Pd1 Ti5 (P4/mmm), +1.6% strain along the [001] axis, no transverse cell relaxation by r2SCAN => mean NN distance 2.835 Å, minimum first-shell distance around Pd 2.789 Å, maximum first-shell bond length around palladium 2.919 Å